Formula	Space group	System	Theory	Remark	Result
Ti3Si	I4/mmm	-	PET-OMat-S (machine-learned potential)	-	frequency of the lowest Γ-point optical mode (negative values denote imaginary frequencies) 156.7 1/cm
Na2LiInI4	I4/mmm	-	DFT-HSE06	-	average volume per atom 35.4 Å³ per atom
NbZr5C6	P-3m1	-	DFT-HSE06	-	average volume per atom 12.5 Å³ per atom
MnCo	P-6m2	-	DFT-PBEsol	-	incompressibility 307 GPa
Rh3AsP	I2_12_12_1	-	optPBE-vdW	-	mean density of states in a window of roughly ±0.4 eV centred on EF 0.583 states/eV per atom
PdIn2	I4/mcm	under biaxial strain of -0.8% in the (100) plane	DFT-r2SCAN	-	frequency of the lowest Γ-point optical mode (negative values denote imaginary frequencies) 73.03 1/cm
HgCd5S4Te2	R3	-	HISS	-	incompressibility 54 GPa
ZnHg3SeTe3	R3m	-	r2SCAN+SOC	doubtful: it includes the strain energy of another functional's geometry	formation energy per atom -0.32 eV per atom